DFT results

Compound  Symmetry  System  Functional  Result
scandium orthovanadate (ScVO4)  Cmcm, orthorhombic  -  HSE06 hybrid DFT  ΔE_f -3.06 eV per atom
Ba3NiN2O  P4/mmm  neutral Ba vacancy (6-fold site), 28-atom cell, from the pure elements  DFT (PBEsol)  formation enthalpy 3.48 eV
WRh5(10-10) slab  P-62m, hexagonal  16.3 Å film  HSE06 hybrid DFT  DOS within ~0.2 eV of E_F 0.792 states/eV per atom
RuAl3  P42/mnm, tetragonal  -  DFT (PBEsol)  V/N 17.2 Å³ per atom
Rh6SnSb  Fm-3m, cubic  neutral V_Sn, 32-atom cell  r2SCAN meta-GGA  DOS within ~0.4 eV of E_F 0.984 states/eV per atom
Sr4Cd2Bi3Sb  Cm, monoclinic  -  r2SCAN meta-GGA  electron band mass 0.06 m_e
TiMo2NbC4  C2/m  -  PET-OMAD-S (machine-learned potential)  min. optical phonon freq. at Γ (imag. as negative) 71.65 1/cm
In6PAs5  R3, rhombohedral  neutral V_As (site 1 of 3), 24-atom cell  HSE06 hybrid DFT  calculated largest energy gap near the Fermi level 0.393 eV; calculated energy separation between the highest filled and lowest empty states 0.000 eV